Simulation summary

formula & system & method & remark & initial-state Ga 1s binding-energy shift (relative to its element's mean in the defect-free film) [eV] & initial-state Ga 1s binding-energy shift (relative to the same atom without the defect) [eV] \\
\hline
a-InGaZnO$_{4}$ model prepared by cooling at 270 K/ps & Ga atom (bonded to 4 O; 2.74 Å from the defect) at an O vacancy holding one H (charge +1; as H on metal; the missing O was bonded to 2 In and 2 Zn; nearest metals Zn at 1.8 Å, Zn at 1.8 Å, In at 2.6 Å, In at 2.7 Å and Ga at 2.8 Å) & r2SCAN & not checked against measurements; a learned potential made the glass; without the cell's charged background, about 0.2 eV higher per unit of positive charge; with the core hole its sign may differ & 0.00 & 0.01 \\